Q: What does DFT (r2SCAN) give for tetragonal CrPd₄ in I4/m, No. 87?
A: The shear elastic modulus is 60 GPa and the modulus of elasticity in tension is 162 GPa.

Task: estimate the r²SCAN+rVV10 result for orthorhombic Ba₄Au₃Ga in Pmm2, No. 25.
Answer: calculated band gap 0.00 eV

Task: estimate the LDA against the same mixture relaxed again result for TaGe2 in P6222 (compare: mixture).
Answer: ΔE_LDA vs. competing-phase mixture -89 meV atom⁻¹

Task: estimate the DFT (r2SCAN) result for Lu3Al5O12 in Ia-3d (gap: G0W0, wavelength: 193, thickness: 500).
Answer: calculated Kane energy parameter of the lowest vertical band-to-band transition 0.00 eV

Task: estimate the AMSET without the carriers' screening of phonons (r²SCAN's bands fitted to HSE06's, with spin-orbit coupling) result for tetragonal Zn₂TeS in I-42d, No. 122 (temperature: 600, bands: hse06, carriers: holes, doping: 19).
Answer: p-type Seebeck coefficient S (10¹⁹ cm⁻³, 600 K, AMSET) 381 μV K⁻¹, p-type PF_max (AMSET, 600 K) 9.8 μW/(cm K²), p-type PF_max (AMSET, best axis, 600 K) 12.0 μW/(cm K²), p-type power factor anisotropy at 600 K (AMSET, best-axis peak over worst-axis value at the same doping) 1.5 and dimensionless figure of merit at 600 K, optimized over hole concentration, for an assumed phonon thermal conductivity 0.37

Q: What does r²SCAN with the coupling to phonons give for rhombohedral ZrTiC₂ in R-3m, No. 166?
A: The γ (r2SCAN, with SOC correction if any) is 1.54 mJ/(mol K²).

Task: estimate the r²SCANh result for Zn2ScSbO6 in R3.
Answer: static k value 17.4

Q: What does r²SCAN+rVV10 give for tetragonal SnTe₃ in P4/mmm, No. 123?
A: The magnetic moment per atom is 0.00 μB per atom.